Calculated properties

Compound, Symmetry, Case, Method, Remark, Result
SiH3N(CH2)(CH3) + CHF3 abstraction channel of the gas-phase SiH3N(CH3)2 + CF3 reaction, -, -, transition-state theory with Eckart tunneling on ωB97M-V//ωB97X-D3(BJ), -, log10 of the per-collision reaction probability at 100 °C in the high-pressure limit -6.2; log10 of the per-collision reaction probability at 200 °C in the high-pressure limit -6.0; log10 of the per-collision reaction probability at 300 °C in the high-pressure limit -5.7; log10 of the per-collision reaction probability at 400 °C in the high-pressure limit -5.6
CH2CHNCH2 on the Al-terminated (10-11) surface of Ni2Al3, -, -, optB88-vdW//rev-vdW-DF2, the same calculation in rev-vdW-DF2 missed its lab check on binding energies, harmonic Gibbs free energy of adsorption at 10 Pa and 200 °C -1.84 eV; harmonic Gibbs free energy of adsorption at 10 Pa and 300 °C -1.54 eV; harmonic Gibbs free energy of adsorption at 10 Pa and 400 °C -1.25 eV
α-cristobalite SiO2(101) with 4.9 single silanols per nm², -, "Si atom (in a molecule with no bond to the surface; bonded to 2 O and 2 C) of intact adsorbed SiMe2(OMe)2, coverage 0.61 per nm²", HSE06 ΔSCF on r2SCAN+rVV10 geometries, not checked against measurements, core-level Si 2p3/2 binding-energy shift (relative to Si bonded to 2 O and 2 C in gaseous SiMe2(OMe)2) 0.57 eV
clean adatom/rest-atom reconstructed Si(111)-(2×2) after uptake of 0.7 HF/nm², -, "reaction HF(g) → HF(surface, split or whole), lateral cell area of 1.53 nm²", rev-vdW-DF2//r2SCAN+rVV10, "r2SCAN+rVV10 missed its lab check on metals; a rebuilt layer, which a real surface needn't reach", "avg. reaction energy, zero to current coverage -2.82 eV"
monoclinic HfO2, "P21/c, monoclinic", "In_Hf–La_Hf pair, charge -1, spin 1/2, about C1 symmetry, nucleus: In with 6 O at 2.08 to 2.26 Å, part of the defect, 2.69 Å from the atom with the most spin", DD-PBE0 on HSE06 geometries, this charge is never the stable one; the isotropic part lacks core polarization, ¹¹⁵In isotropic hyperfine constant -72.3 MHz; ¹¹⁵In anisotropic HF coupling A_aniso (A∥ = A_iso + 2A_aniso) -2.09 MHz
amorphous InGaZnO4 with 6.9 OH per nm², -, "band of the Si-H stretch of SiH2 bonded to N and O (the higher in wavenumber of 2 such; one mode per cell) at the reacting site before the step O-H* + O-SiH2(NHtBu)* → (O)2SiH2* + tBuNH2 (earlier: SiH2(NHtBu)2 binds at O-H and loses NHtBu as tBuNH2), 1.2 nm² cell", r2SCAN+rVV10, "not checked against measurements; one small patch, and a learned potential made the glass", infrared band strength per cell for out-of-plane polarisation 31 km/mol
reaction Ir(EtCp)(CO)2* → Ir(cyclo[C(CHCH3)CHCHCHCH])(CO)2* + H* on Ir(111) precovered with 5.6 CO per nm², -, simulation cell of 1.61 nm² in the surface plane, harmonic transition-state theory on RPBE//rev-vdW-DF2, "any barrier to entering the layer is left out; may be too fast, as any rise to the separated fragments isn't counted", "log10(reaction probability per collision from the gas) at 300 °C, site blocking by the layer ignored -21.3"
pristine Rh(111), -, "Si atom (in C2H6Si; bonded to 2 C, and to 3 Rh of the surface) of the adsorbed product of the step SiMe3* → SiMe2* + Me* (earlier: SiMe3(NMe2) dissociates at its bond to NMe2), surface coverage 1.01 nm⁻²", r2SCAN ΔSCF on r2SCAN+rVV10 geometries, not checked against measurements; the product may have lower forms, "core-level Si 2p3/2 binding-energy shift (relative to Si bonded to N and 3 C in gaseous SiMe3(NMe2), after adding the adsorbate-free surface's work function) -1.62 eV; initial-state part of the Si 2p3/2 shift (relative to Si bonded to N and 3 C in gaseous SiMe3(NMe2), after adding the adsorbate-free surface's work function) 1.54 eV; final-state (screening) part of the Si 2p3/2 shift (relative to Si bonded to N and 3 C in gaseous SiMe3(NMe2), after adding the adsorbate-free surface's work function) -3.16 eV"
monoclinic Ga2O3, -, "Fe_Ga–S_O pair, charge +2, spin 5/2, on the O site with 3 Ga at a mean 1.91 Å and the Ga site with 6 O at a mean 2.00 Å, about C1 symmetry, nucleus: S with 1 O at 1.67 Å, 2 Ga at 2.25 to 2.37 Å and 1 Fe at 2.63 Å, part of the defect, 2.63 Å from the atom with the most spin", hybrid DFT (HSE06), the isotropic part lacks core polarization, isotropic ³³S hyperfine constant 12.6 MHz; ³³S axial hyperfine coupling constant b (where A∥ = a + 2b) 1.41 MHz
YAG (Al5O12Y3), -, Mg_Y center, DD-RSH-CAM, a further charge may be stable; this method missed its lab check, "maximum stable charge state, q_max 2 e"
reaction Ti(N(CH3)2)2Cl2* → Ti(N(CH3)2)Cl2* + N(CH3)2* on Al-terminated Al3Ti(110) precovered with 7.1 CH3 per nm², -, simulation cell of 1.4 nm² in the surface plane, optB88-vdW//rev-vdW-DF2, "the same calculation in rev-vdW-DF2 missed its lab check on clean surfaces' barriers; the layer has a lower arrangement that the search missed; the layer rearranges into a higher form than its reference, and a lower one may exist; the search may have missed a lower arrangement of the layer; the layer is metastable; only an estimate, as no saddle converged; it binds differently on the clean surface", "transition-state destabilisation relative to the clean surface, both energies referenced to the gas (positive = less stable) 4.09 eV"
F-decorated V_O near the interface of SiO2 on the polar faces of 4H-polytype SiC, -, "0.7 Å into a-SiO2 from interface 2, SiO2/4H-SiC(000-1) (C face)", hybrid DFT (HSE06), one site in one model; its depth differs with its charge; not checked against measurements, "E_b (positive = bound) vs. F_i at 7.3 Å depth in 4H-SiC, E_F = E_VBM of 4H-SiC 4.36 eV; energy gained by moving F from an interstitial site 7.3 Å into 4H-SiC to the bound site, E_F at the gap centre of 4H-SiC 4.99 eV; F binding energy, interstitial reference 7.3 Å into the 4H-SiC (positive = bound), n-type limit with E_F at the 4H-SiC CBM 4.75 eV"
rhodium interstitial in amorphous Ta2O5, -, "total charge +3, E_F halfway between the band edges, sample mean over cells with the metal at each cell's lowest-energy site", r2SCAN+rVV10 on r2SCAN geometries, not checked against measurements; a learned potential made the glass, solution energy relative to bulk Rh 1.28 eV; solution energy relative to a free Rh atom -4.50 eV
amorphous indium gallium zinc oxide with an atomic ratio of In:Ga:Zn = 1:3:6, -, "Zn atom (bonded to 3 O; to 4 O without the defect; 1.92 Å from the defect) at an O vacancy (charge 0; the missing O was bonded to 1 Ga and 3 Zn; nearest metals Zn at 1.7 Å, Zn at 1.7 Å, Zn at 1.9 Å, Ga at 2.1 Å and Ga at 3.3 Å)", LAK on r2SCAN geometries, such values missed their lab check; a learned potential made the glass, nuclear quadrupole coupling constant C_Q of ⁶⁷Zn 17.4 MHz
gaseous Cu(nacnac)(NCMe), -, "name: (acetonitrile)(N,N'-dimethyl-2,4-pentanediiminato)copper", binary-encounter-Bethe (BEB) theory on Hartree-Fock orbitals with an ωB97M-V threshold, not checked against measurements, total electron impact ionisation cross-section at 8 eV 0.485 Å²; total electron impact ionisation cross-section at 10 eV 1.18 Å²; total electron impact ionisation cross-section at 12 eV 2.02 Å²; total electron impact ionisation cross-section at 15 eV 3.91 Å²; total electron impact ionisation cross-section at 20 eV 9.03 Å²; total electron impact ionisation cross-section at 30 eV 17.6 Å²
Cl-doped cubic ZnS (F-43m) with 3.12% of the S sites substituted (8.0×10²⁰ cm⁻³), -, "periodically repeated neutral dopants, lattice constants fixed at the undoped r2SCAN values, no SOC", HSE06 on r2SCAN geometries, not checked against measurements, "shift of the valence band maximum on doping, referenced to the host atomic cores -0.068 eV; Bloch spectral weight of the VB edge 97 %; Cl contribution to the valence band maximum 0.6 %; doping-induced conduction band edge shift (aligned at the host cores) -0.169 eV; Bloch spectral weight of the CB edge 99 %; proportion of the CBM wavefunction residing on Cl 1.7 %"